DFT results

Formula; System; Method; Remark; Result
polar o-ZrO2 co-doped on the cation sublattice with Mg (3.12%) and Nb (6.25%); fully relaxed, single Zr29Nb2MgO64 SQS; r2SCAN meta-GGA; not checked against measurements; average high-frequency dielectric constant ε_∞ 5.08
(112) twin boundary in monoclinic HfO2; -; DFT (PBEsol); "from thin grains and few k-points, so it can be tenths of an eV off; the two grains' band edges are offset, which narrows the gap; a lower structure may exist"; theoretical band gap 4.14 eV